Simulation summary

## CdZn4S5 [R3m], (11-20) surface, 5.8 Å film
PBE results
ionization potential (IP): 6.0 eV

## rhombohedral Ge4Te3Se [R3m]
PBEsol results
calculated bandgap energy: 0.4 eV

## TaMoN2 [P-3m1]
PBEsol results
a-axis length: 2.869 Å
unit cell dimension c: 5.734 Å
ρ: 12.39 g/cm3
average distance from each atom to its closest neighbor: 2.186 Å
separation of the closest pair of atoms: 2.182 Å

## rhombohedral MnV3Ta2 [R-3m], vanadium-site Nb (Nb_V), substituted fraction x = 1/12
PET-OMat-S (machine-learned potential) results
energy of substitution: 0.7 eV

## monoclinic Sn2GeZnO4 [Pm], ultrathin sheet, 1L
HSE06@PBE results
remark: doubtful
electron affinity: 2.3 eV

## orthorhombic WTiSi4 [F222]
PBEsol results
a-axis length: 4.648 Å
cell length b: 8.186 Å
unit cell dimension c: 8.536 Å

## CaSi2, (11-20) thin film, thickness ~12 Å, La replacing the outermost Ca atoms
PBE results
density of states within about 0.2 eV of the Fermi energy: 0.269 states/eV per atom

## orthorhombic FeSbAs [Pmn21]
LDA results
remark: doubtful
density of states within about 0.2 eV of the Fermi energy: 0.334 states/eV per atom

## rutile WO2 [P42/mnm], (100) surface, 7.5 Å film
WC results
workfunction: 6.0 eV
experiment: WO2 (P21/c): work function 4.95 eV

## wurtzite AlN [P63mc], neutral Al self-interstitial (Al_i), supercell of 48 atoms, under nitrogen-rich conditions
PBEsol results
energy of formation: 12.3 eV

## CdP2 [I4122]
PBEsol results
calculated maximum bandgap in the neighbourhood of the Fermi energy: 0.674 eV
calculated highest occupied to lowest unoccupied eigenvalue gap: 0.674 eV
experiment: CdP2 (phase not stated): band gap 1.93 eV (approximate)

## tetragonal ZrBaO3 [I4/mcm], neutral O vacancy (V_O) (site 1 of 2), 30-atom supercell, referenced to the pure elements
SevenNet-0 (machine-learned potential) results
energy of formation: 6.2 eV

## TiSi, (100) thin film, ~10 Å thick
LDA results
workfunction: 3.2 eV

## A-type Lu2O3 (0001), film thickness 17.2 Å
HSE06@PBE results
electron affinity: 2.3 eV
experiment: Lu2O3 (Ia-3): electron affinity 2 eV

## TaSn2S5Se [P3m1], I substituting for S (site 4 of 5), 1 in 20
PBE+D3(BJ) results
density of states within about 0.4 eV of the Fermi energy: 0.211 states/eV per atom

## rock-salt BaSe [Fm-3m], (001) surface, 10.0 Å film
PBE+D3 results
electron affinity: 2.2 eV
experiment: BaSe (cubic, Fm-3m): electron affinity 0.95 eV (298 K)